Relaxed structures from a DFT study of the gas-phase insertion Pt(MeCp)(CH3)3 + SiF2 → Pt(SiF2CH3)(MeCp)(CH3)2

They can include metastable forms and fragments. Learned potentials proposed many of the starting structures.

A free molecule (9 C, 2 F, 16 H, 1 Pt and 1 Si atoms, singlet), relaxed in ωB97X-D3(BJ):
29
pbc="F F F"
Pt 0.218 0.459 0.068
C -1.77 0.757 -0.393
H -2.241 -0.198 -0.677
H -1.949 1.486 -1.193
H -2.255 1.129 0.524
C 0.468 2.505 -0.073
H 1.462 2.761 -0.471
H 0.388 2.905 0.95
H -0.293 2.989 -0.698
C -1.486 -1.333 2.46
H -2.205 -1.591 1.668
H -1.884 -0.472 3.017
H -1.425 -2.189 3.152
C -0.136 -1.025 1.883
C 0.475 -1.706 0.771
H 0.051 -2.559 0.241
C 1.777 -1.143 0.566
H 2.506 -1.456 -0.18
C 1.938 -0.075 1.493
H 2.82 0.557 1.59
C 0.765 -0.028 2.327
H 0.59 0.667 3.147
C 0.011 -1.08 -3.017
H -1.068 -1.246 -2.87
H 0.55 -1.945 -2.601
H 0.214 -1.026 -4.098
Si 0.54 0.479 -2.166
F -0.17 1.695 -2.94
F 2.108 0.684 -2.479
